First-principles data

Within DFT-PBEsol, Zn3TeSe2 [I212121] is found to have an optical transition energy (median) of 3.900 eV and a formation energy referenced to the P6422 phases of ZnTe and ZnSe of 17.21 meV/atom.
KNa3H4S4 [P1] was studied in DD-r2SCANH, where its optical transition energy (median) equals 10.72 eV.
The point defect Nb(Bi) in SrBi2O6 [P-31m] (25% Nb) was studied in TASK, where its optical transition energy (median) equals 7.772 eV.
PdPtSi2S6 [Cm] was studied in rev-vdW-DF2, where its optical transition energy (median) equals 4.742 eV.
Mg2AgGaSeS3 [Cm] was studied in TASK, where its optical transition energy (median) equals 8.168 eV.
Zn8SeTe7 [Pmm2] was studied in M08-SO, where its optical transition energy (median) equals 6.882 eV.
Li5CuO4 [C2/m] was studied in N12-SX, where its optical transition energy (median) equals 6.286 eV.
CuAgHgSiSe2Te2 [Aem2] was studied in DFT-PBEsol, where its optical transition energy (median) equals 2.900 eV.
CoAsP [P21/c] was studied in TPSS, where its optical transition energy (median) equals 2.808 eV.
Within DD-PBE0, Zn2SiO4 [I-42d] is found to have an optical transition energy (median) of 14.36 eV.
Within DD-r2SCANH, Sr3CaZr4O12 [Pm] is found to have an optical transition energy (median) of 11.07 eV.
Within DFT-PBEsol, Ca6PtO8 [Fm-3m] is found to have an optical transition energy (median) of 7.781 eV.
Within r2SCAN+D4, Sb2SSe2 [C2/m] is found to have an optical transition energy (median) of 2.498 eV.
Sr2SnS3 [C2/c] was studied in B3PW91, where its optical transition energy (median) equals 5.589 eV.
Ba4SnTe3S12 [Pm] was studied in DFT-PBEsol, where its optical transition energy (median) equals 3.804 eV.
Within M08-HX, Na2AgAsS4 [Pmn21] is found to have an optical transition energy (median) of 9.964 eV.